Calculated properties

At the OFR2 level, the Hf2Ti2N3 (001) surface (No. 12) (15.2 Å thick) (remark: doubtful: it includes the strain energy of another functional's geometry) shows a surface energy γ of 2.19 J/m2.

At the vdW-DF2 level, the (11-20) surface of ScHfP2 (R-3m) (12.9 Å film) shows a density of states N(E) averaged over approximately E_F ± 0.2 eV of 0.477 states/eV per atom.

According to HSE06, the HgGa4As4S (11-20) surface (No. 160) (6.0 Å thick) has a calculated min. direct gap of 1.457 eV.

At the r2SCAN+D3(BJ) level, Ti substituting for Hg in zinc-blende HgSe (F-43m) (1 in 16) (remark: doubtful: the moment doesn't fit the electron count, so bands are partly filled on this k-mesh) shows a total spin magnetic moment of the cell of 1.666 μ_B and a highest spin magnetic moment among all atomic sites of 1.199 μ_B.

According to TASK, KAg2VO4 (No. 121) has a calculated E_g of 2.21 eV.

According to PBEsol, a neutral Cu vacancy in Y2MnCuC (P4/mmm) (30-atom cell) (remark: not the ground state) has a density of states N(E) averaged over approximately E_F ± 0.4 eV of 0.850 states/eV per atom, a spin polarization ratio near the Fermi energy of -42.79 %, a total spin magnetic moment of the cell of 8.704 μ_B and a highest spin magnetic moment among all atomic sites of 1.528 μ_B.

At the r2SCAN level, K substituting for Ba (K_Ba) (site 1 of 2) in Ba3Fe2ZnO9 (No. 164) (sublattice concentration 1/6) shows a density of states N(E) averaged over approximately E_F ± 0.4 eV of 0.278 states/eV per atom, a spin polarization ratio near the Fermi energy of -49.72 %, a total spin magnetic moment of the cell of 13.4 μ_B and a highest spin magnetic moment among all atomic sites of 2.659 μ_B.

According to SevenNet-l3i5 (machine-learned potential), a neutral vacancy on the Pt sublattice (V_Pt) in MnPtPd2 (No. 123) (32-atom simulation cell, with respect to the elemental phases) has a defect formation enthalpy ΔH_f of 1.60 eV.

At the r2SCAN level, Si substituting for P (Si_P) (site 2 of 4) in ordered GaP0.8Sb0.2 (No. 160) (sublattice concentration 1/16) shows a cell length a of 3.935 angstrom, a lattice parameter c of 48.88 angstrom, an average distance from the impurity site to the 4 nearest atoms of 2.358 angstrom and a per-atom volume change ΔV/V_0 of 0.142 %.

According to PBEsol+D3, the RbMgSbBr6 (11-20) surface (No. 149) (14.1 Å thick) (remark: doubtful: it includes the strain energy of another functional's geometry) has a surface energy γ of 0.30 J/m2.

At the r2SCAN level, TaTiV2Si2 (No. 99) shows an atomic volume of 14.4 Å3/atom.

At the OFR2 level, a neutral vacancy on the Lu sublattice (V_Lu) (3-fold site) in Lu5Rh3 (No. 193) (Rh-rich environment, 32 atoms per supercell) (remark: doubtful: it includes the strain energy of another functional's geometry) shows a defect formation enthalpy ΔH_f of 1.42 eV.